Computed values

crystal  symmetry  case  functional  remark  (+1/0) transition level above the bulk valence band maximum for the defect at the dislocation core [eV]  ε(+2/+1) − E_VBM in the bulk [eV]  ε(+1/0) − E_VBM in the bulk [eV]
CSi  F4̄3m, #216  V_C at the C core of the 30° Shockley partial dislocation, Burgers vector 1/6⟨112⟩, line along ⟨110⟩, glide plane (111), core structure: glide set, with its core atoms paired along the line, one defect per 12.3 Å of line  r2SCAN meta-GGA  not checked against measurements  0.91  1.31  1.53